Simulation summary

At the MACE-MPA-0 (machine-learned potential) level, NiTaP (space group Pnma, no. 62) shows an E_f of -0.76 eV atom⁻¹. At the PET-MAD-S 1.6 (machine-learned potential) level, ZnAuLa2Ge2 (space group P-6m2, no. 187) shows an E_f of -0.88 eV atom⁻¹. According to LDA, Ga2Se2S (space group I41md, no. 109) (remark: doubtful: it includes the strain energy of another functional's geometry) has an E_f of -0.58 eV atom⁻¹. According to HSE06, Cu3MgBa2Sb4 (space group P-4m2, no. 115) (remark: doubtful: it includes the strain energy of another functional's geometry) has an E_f of -0.67 eV atom⁻¹. According to OFR2, GaAu3Ba (space group I4mm, no. 107) (remark: doubtful: it includes the strain energy of another functional's geometry) has an E_f of -0.58 eV atom⁻¹. At the r2SCAN+SOC level, AgCuPd3Sb (space group Pmmm, no. 47) (1:1 superlattice) (remark: doubtful: it includes the strain energy of another functional's geometry) shows an E_f of -0.21 eV atom⁻¹. According to PET-OMAD-S (machine-learned potential), PtSrSi2Ge (space group I4mm, no. 107) has an E_f of -0.72 eV atom⁻¹. According to SG4, ZrLaP2 (space group R-3m, no. 166) has an E_f of -1.51 eV atom⁻¹.